Computed values

- VNbO<sub>4</sub> (No. 13): HSE06 hybrid DFT calculated widest gap near the Fermi level 2.439 eV, calculated gap between filled and empty levels 2.439 eV, largest spin moment on one atom 1.646 μB
- InGa3AsSb3 (Cm), (010) surface, 11.0 Å film: PET-MAD-S 1.6 (machine-learned potential) surface energy 0.33 J/m²